Calculated properties

r2SCAN with semicore states gives an O atom (bonded to 1 In, 1 Ga and 1 Zn at 1.86 to 2.09 Å) in amorphous phase of In-Ga-Zn-O with 1:1:4 cation stoichiometry (defect-free, melt-quenched sample 5) (remark: such values missed their lab check; a learned potential made the glass) a ¹⁷O C_Q of 3.62 MHz.

r2SCAN ΔSCF on r2SCAN+rVV10 geometries gives an O atom (bonded to O, and to Si of the surface) of intact adsorbed O2 on clean p(2×2)-reconstructed Si0.5Ge0.5(100) surface with asymmetric dimers (adsorbed at a surface density of 0.82 × 10¹⁴ per cm²) (remark: one random arrangement of the alloy; at best metastable, as a reacted form is lower; less sure, as electrons probably drifted into a level that the hole pulls down) an O 1s core ionization energy (relative to the vacuum level of the surface with no adsorbate, calibrated using one experimental peak) of 536.39 eV.

DD-RSH-CAM gives Sr on Al's site in InAlP2 (space group P-4m2) (remark: this method missed its lab check on levels) a full width at half maximum of the emission band at 300 K for electron capture at charge 0 of 0.30 eV.

BEEF-vdW on rescaled rev-vdW-DF2 geometries gives atomic boron occupying a subsurface interstice of the stepped Rh(211) facet (B coverage of 1.4 atoms/nm², most favorable site at most 2.15 Å beneath the surface) (remark: the same calculation in rev-vdW-DF2 missed its lab check on pure metals) a solution energy of boron with respect to gaseous BH3 less 3/2 H2 (exothermic negative) of -1.47 eV and a ΔE vs. B(ads) of 0.38 eV.

rev-vdW-DF2 gives the band of the symmetric N-C stretch of CH3 bonded to N (mixed with the rock of CH3 bonded to N; the higher in wavenumber of 2 such; 2 modes per cell) at the reacting site after the step HfCp(NMe2)3 → Hf(C5H5)(NMe2)2* + NMe2* on clean Si(100)-p(2×2) with buckled dimers (lateral cell size 1.2 nm²) (remark: the product may have lower forms) an intensity-weighted centroid of the harmonic frequencies of 947 cm-1.

HSE06-D3(BJ)//r2SCAN+rVV10 gives the etch step (*C)3SiF + F(g) → (*C)2SiF2 + *C• (F• breaking the Si-C back bond, from the Si side) on (0001) face of 4H-SiC with a monolayer of F, one on each top Si atom (lateral cell area of 0.98 nm²) (remark: not checked against measurements; on the hexagonally stacked one of this polytype's two terraces) an E_ads of the reactant prior to reaction (more negative = stronger binding) of -0.04 eV and a reaction energy relative to the separated reactants of -1.11 eV.

PBEsol on HSE06 geometries predicts that a Ca-on-Hf substitution next to a N-on-O substitution (Ca_{Hf}–N_{O}) in monoclinic hafnium oxide (charge -2, spin 1/2, on the O site with 4 Hf at a mean 2.20 Å, about C1 symmetry, nucleus: Hf with 6 O at 2.08 to 2.24 Å and 1 N at 2.19 Å, 2.19 Å from the atom with the most spin) (remark: the isotropic part lacks core polarization) has an A_iso(¹⁷⁷Hf) of -17.8 MHz and an axial part (A∥ − A_iso)/2 of the ¹⁷⁷Hf hyperfine tensor of -0.73 MHz.

r2SCAN+rVV10 gives a free film of body-centred tetragonal (P42/mnm) GaN (adsorbate-free, bulk and surface energy contributions only) (remark: this method missed its lab check; rough under about 2 nm) a thickness below which it is more stable than the wurtzite (P63mc) phase (at that phase's density) of 1.4 nm.

DD-PBE0 on HSE06 geometries gives a Ga-on-Hf substitution next to an O-site vacancy (Ga_{Hf}–V_{O}) in HZO (space group Pc) (polar orthorhombic phase, Hf and Zr in alternate (001) planes, charge +2, spin 1/2, on the O site with 2 Hf and 1 Zr at a mean 2.11 Å, about C1 symmetry, nucleus: O with 1 Hf at 2.07 Å, 2 Zr at 2.07 to 2.19 Å and 1 Ga at 2.37 Å, 2.71 Å from the atom with the most spin) a ¹⁷O hyperfine coupling (A_xx + A_yy + A_zz)/3 of -8.12 MHz, an axial component of the ¹⁷O hyperfine tensor, (A∥ − A_iso)/2 of -6.39 MHz, a quadrupolar coupling constant χ of oxygen-17 of -1.62 MHz and a Voronoi atomic spin population ρ of 0.035 electrons.

HSE06 on r2SCAN geometries predicts that an O atom (bonded to 3 In and 1 Zn; to 4 In and 1 Zn without the defect; 3.33 Å from the defect) at an O vacancy holding two H (charge +2; as one H on metal and a hydroxyl; the missing O was bonded to 2 In and 2 Zn; nearest metals In at 1.9 Å, Zn at 2.1 Å, Zn at 2.2 Å, In at 2.6 Å and Zn at 3.7 Å) in amorphous In-Ga-Zn oxide (In:Ga:Zn = 5:1:3) (remark: such values missed their lab check; a learned potential made the glass) has a ¹⁷O C_Q of 3.12 MHz.

r2SCAN on r2SCAN+rVV10 geometries predicts that the reaction In-O + NH3 → In-NH2 + H-O of one molecule with one In-O bond in amorphous InGaZnO4 (at one 2.14 Å bond picked as typical, with the attacked In bonded to 6 O, and the leaving O to 1 Ga and 2 In at angles of 120° and 131° to the bond) (remark: not checked against measurements; a learned potential made the glass; other bonds change too; the search is unsure in glasses with a metal) has a ΔE(free molecule + empty glass → pre-reaction complex) of 1.99 eV.

r2SCAN+rVV10//rev-vdW-DF2 gives the elementary step cyclo[CCCH2CH2CCHCH2CH]* + O* -> cyclo[CCCH2CH2CCCH2CH]* + OH* on the Ir(100) surface (remark: not checked against measurements) an energy change of the surface reaction, each species adsorbed on its own of -0.69 eV.

HSE06-D3(BJ)//r2SCAN+rVV10 gives the etch step (*O)TiF3 + HF(g) + H2O(g) → *OH + H2O(g) + TiF4(g) (HF breaking the last Ti-O back bond, with H2O as the proton's relay; once the site has reacted with 2 HF; Ti in place of the reacting Si atom; the site also has a dative bond to *OH) on SiO2(101) surface in the α-cristobalite phase with a silanol number of 4.9 OH/nm² (single silanols) (periodic slab with a lateral area of 1.63 nm²) (remark: r2SCAN+rVV10 missed its lab check on barriers; a higher saddle may lie on the way; the saddle covers only a later part of the step) an intrinsic activation barrier (referenced to the adsorbed reactants) of 0.78 eV.

LAK on r2SCAN geometries predicts that an In atom (bonded to 5 O; 3.71 Å from the defect) at an O vacancy holding one H (charge +1; as H on metal; the missing O was bonded to 3 In and 1 Zn; nearest metals In at 2.1 Å, In at 2.2 Å, In at 2.6 Å, Zn at 3.3 Å and In at 3.4 Å) in amorphous indium zinc oxide with an atomic In:Zn ratio of 5:1 (remark: such values missed their lab check, which had only other elements; a learned potential made the glass; the sign means little, as η is near 1) has a C_Q(¹¹⁵In) of 116 MHz.

HSE06 at r2SCAN's lattice predicts that a Mg-on-Si substitution next to antisite Si on the N sublattice (Mg_{Si}–Si_{N}) in β-silicon nitride (charge -1, C1 symmetry, local vibrational mode: the 3rd highest of 6, mostly of atoms other than the defect's Mg) (remark: the structure may be metastable in r2SCAN; may lie within the host's longitudinal optical band) has a harmonic vibrational wavenumber of 1187 cm-1.

PBEsol on HSE06 geometries gives a Zr-on-Ga substitution next to an O self-interstitial (Zr_{Ga}–O_{i}) in beta-gallium oxide (space group C2/m) (charge 0, spin 1/2, on the Ga site with 6 O at a mean 2.00 Å, about C1 symmetry, nucleus: Zr with 7 O at 2.05 to 2.24 Å, part of the defect, 2.08 Å from the atom with the most spin) (remark: this charge is never the stable one) a C_Q(⁹¹Zr) of -32.6 MHz and a Voronoi atomic spin population ρ of -0.009 electrons.

HSE06 ΔSCF on r2SCAN+rVV10 geometries predicts that an Al atom (bonded to 3 C, and to N of the surface) of intact adsorbed AlEt3 on AlN(0001) with NH3 adsorbed on a quarter of the first-layer Al atoms and NH2 on all the others (adsorbed at a surface density of 1.00 × 10¹⁴ per cm²) (remark: its lab check passed, but had no case like this; the slab has an unscreened polarization field; the slab's own field lowers the top's lines by roughly 0.55 eV against the substrate's) has a ΔBE(Al 2p3/2) vs. the substrate peak of -1.29 eV.

r2SCAN+rVV10 gives polar orthorhombic (Pca21) ZrO2 with Zn on 6.25% of the cation sites and Mo on 6.25% of the cation sites (stress-free, one quasi-random Zr28Zn2Mo2O64 cell, lowest unconstrained path found for polarization reversal in 32 formula units) (remark: not checked against measurements; the saddle is unconfirmed; its saddle is one of uniform reversal) an energy barrier for polarization reversal of 10.6 meV per formula unit.

HSE06 gives an O2_i molecule in a-In-Ga-Zn-O at an In:Ga:Zn atomic ratio of 2:1:3 (remark: a learned potential made the glass; not checked against measurements, and a related check on crystals missed) a SD of ε(0/-1) over sites next to voids of 0.30 eV and a SD of ε(-1/-2) over sites next to voids of 0.34 eV.

HSE06 on r2SCAN+rVV10 geometries predicts that the 180° (010) wall between ferroelectric domains of Pca21 orthorhombic ZrO2 (locally Pbca wall with reversed tetragonal pattern and polar layers in register, biaxial strain +1% across the polar axis) (remark: not checked against measurements) has a DW energy of 21.8 mJ/m².

HSE06 gives an Al vacancy in the interfacial region of pseudomorphic Al0.25Ga0.75N on GaN(0001) (GaN (000-1) N-face against Al0.25Ga0.75N, interface 2, 6.1 Å into Al0.25Ga0.75N, site bonded to 4 N) (remark: one site in one model; a metastable level; the defect moves or rebonds away from this site; a broken-symmetry spin state; this method missed its lab check) a thermodynamic charge transition level ε(+2/+1) referenced to the GaN valence band maximum of 0.99 eV, an E_c − E(+2/+1), GaN of 2.22 eV, a thermodynamic charge transition level ε(+2/+1) referenced to the Al0.25Ga0.75N valence band maximum of 1.26 eV and an E_c − E(+2/+1), Al0.25Ga0.75N of 2.45 eV.

binary-encounter-Bethe (BEB) theory on Hartree-Fock orbitals with an ωB97M-V threshold gives gaseous GaMe2(NHtBu) (name: (tert-butylamido)dimethylgallium) (remark: this method missed its lab check) a maximum total electron-impact ionization cross section of 21.8 Å².

harmonic transition-state theory on rev-vdW-DF2 gives the reaction IrCl3* → IrCl2* + Cl* on Si-terminated IrSi(011) (axes b < a < c) precovered with 3.8 N(CH3)2 per nm² (simulation cell of 1.57 nm² in the surface plane) (remark: this method missed its lab check on clean surfaces' barriers; the layer rearranges into a higher form than its reference, and a lower one may exist; an adsorbed state may be short-lived; it may split as it lands; the saddle has no imaginary mode on a rigid slab; an earlier saddle may be higher; may be too fast, as any rise to the separated fragments isn't counted) a log10 k_fwd (s⁻¹) at 200 °C of 11.2, a log10 k_fwd (s⁻¹) at 300 °C of 11.3 and a log10 k_fwd (s⁻¹) at 400 °C of 11.5.

r2SCAN+rVV10//rev-vdW-DF2 predicts that Ru(CO)2(a) → Ru(CO)(a) + CO(a), RuAl(110), Al/Ru termination (remark: the same calculation in rev-vdW-DF2 missed its lab check; the slab's lower magnetic state isn't used; the top lies below the separated reactants or products) has a reaction barrier measured from the adsorbed reactant of 0.41 eV.